Simulation summary

r2SCAN+rVV10 predicts that InNi3Zn2 (space group R-3m) has a volume of 13.9 Å^3/atom.